With rVV10, we obtain for a 2D sheet of SnZrHfS₆ (R3) (1 layer) a cleavage energy Ecl of 0.35 J m⁻².
Calculations on a sheet of SnSSe (P63mc) (4 layers) with CHGNet 0.3.0+D3(BJ) (machine-learned potential) yield a cleavage energy Ecl of 0.42 J m⁻².